Calculated properties

| compound | case | functional | remark | result |
|---|---|---|---|---|
| amorphous HfO2 surface bearing 6.7 OH groups per nm² | full inhibitor layer of (3-aminopropyl)triethoxysilane (bound by APTES + H* → SiC7H18NO2* + C2H6O), 1.19 nm² cell, 1.7 molecules per nm² | rev-vdW-DF2//r2SCAN+rVV10 | r2SCAN+rVV10 missed its lab check on layers' densities and losses; one patch of a glass that a learned potential made | total reaction energy of the layer divided by its number of molecules -1.31 eV |
| pristine Ru(0001) | reaction NiCp2 → C10H9Ni* + H* (by C-H scission; NiCp2 = bis(cyclopentadienyl)nickel) at a full inhibitor layer of (dimethylamino)trimethylsilane (bound by SiMe3(NMe2) → SiC5H14N* + ½ H2; 1.9 per nm²), 1.57 nm² cell, gas at 10 Pa | transition-state theory on r2SCAN+rVV10 | not checked against measurements; assumes that the H is carried off; from a constrained structure, not a true saddle; the inhibitors move aside, over an unknown barrier; the top may be a constrained point on the way into the layer; with estimated vibrations | log10 of net reaction events per site per second at 150 °C, disregarding competing reactions -4.6; log10 of net reaction events per site per second at 250 °C, disregarding competing reactions -3.9; log10 of net reaction events per site per second at 350 °C, disregarding competing reactions -3.3 |
| pristine Cu(110) | reaction Ru(EtCp)2 → C14H17Ru* + H* (by C-H scission; Ru(EtCp)2 = bis(ethylcyclopentadienyl)ruthenium), 1.08 nm² cell | r2SCAN+rVV10 | not checked against measurements | energy of the adsorbed products relative to the separated reactants -1.54 eV |
| clean TiN(100) | RuO4 adsorbed on a full inhibitor layer of 1-hexyne (bound by BuCCH → C6H9* + ½ H2; 5.6 per nm²), less one molecule per cell,, 1.78 nm² cell | rev-vdW-DF2//r2SCAN+rVV10 | not checked against measurements; its electronic state is in doubt; the adsorbed precursor is ionized, so this holds only at about one per cell | adsorption energy of the intact molecule, negative when bound -0.83 eV |
| bare W(110) | reaction MoO2Cl2 → MoOCl2* + O* at a full inhibitor layer of aniline (bound by aniline → C6H6N* + ½ H2; 2.7 per nm²), 1.48 nm² cell | optB88-vdW//r2SCAN+rVV10 | not checked against measurements; a higher saddle may lie on the way; from a constrained structure, not a true saddle; other bonds change too | apparent barrier (transition state vs. separated reactants) -2.57 eV; transition-state destabilization by the inhibitor (positive if raised), inhibited minus uninhibited surface at their respective best sites 1.72 eV |
| amorphous SiO2 with 4.1 OH per nm² | reaction O-H* + AlHMe2 → O-AlHMe* + CH4 (AlHMe2 = hydridodimethylaluminium) at a full inhibitor layer of (dimethylamino)trimethylsilane (bound by SiMe3(NMe2) + H* → SiC3H9* + C2H7N; 2.8 per nm²), 1.45 nm² cell, gas at 10 Pa | transition-state theory on r2SCAN+rVV10 | not checked against measurements; one patch of a glass that a learned potential made; the slab has a lower form; with estimated vibrations | k_B T² d ln k/dT for the reaction from the adsorbed state at 250 °C 0.84 eV; log10 of the prefactor of the reaction from the adsorbed state in s⁻¹ at 250 °C 13.2; log10[k(250 °C)/s⁻¹] for the adsorbed precursor state reacting 5.1; log10 k_r (reverse reaction, k_r in s⁻¹) at 250 °C -8.2; log10 of the reactive uptake coefficient at 250 °C -7.1 |
| Si(100)-(2×1):Cl with one Cl per dimer atom | reaction Cl* + Si3H8 → SiH3* + SiH2(SiH3)Cl, 1.18 nm² cell | ωB97M-V//r2SCAN+rVV10 | not checked against measurements; other bonds change too | energy of the adsorbed products relative to the separated reactants -0.65 eV; reaction energy including product desorption, relative to the separated reactants -0.30 eV; gaseous product desorption energy 0.35 eV |